Calculated properties

cubic scandium oxide (Ia$\bar{3}$), Va$_{O}$-Va$_{Sc}$ complex, charge -1, on the Sc site with 6 O at 2.08 to 2.16 Å, atom: Sc with 6 O at 1.99 to 2.23 Å, 3.1 Å from the defect by r2SCAN ΔSCF (remark: such values missed their lab check, which had only other elements) → ΔE$_B$(Sc 2p) relative to the same site in the perfect lattice -0.73 eV, Sc 2p core-level shift with respect to the site-averaged pristine bulk value -0.65 eV, Sc 2p BE shift due to initial-state effects, relative to the same lattice site in the pristine bulk -0.75 eV, core-hole screening component of the scandium 2p XPS chemical shift vs. the same crystallographic site in the defect-free crystal 0.02 eV